DFT results

| Crystal | Space group | Case | Theory | Result |
|---|---|---|---|---|
| trigonal MoWAs2Br2 | No. 156 | - | evGW@r2SCAN | calculated band gap 0.96 eV |
| AuNiO2 | R-3m | - | optB88-vdW | electronic density of states near the Fermi level (within about 0.4 eV) 0.534 states/eV per atom; degree of spin polarisation around EF 57.15 %; largest atomic spin magnetic moment 0.761 μB |
| rhombohedral SmNaTe2 | No. 166 | - | r2SCAN | volume per atom 33.4 Å³/atom |
| hexagonal Ni2Pt2CoFe | No. 187 | 1 + 1 superlattice | LDA | calculated band gap 0.00 eV |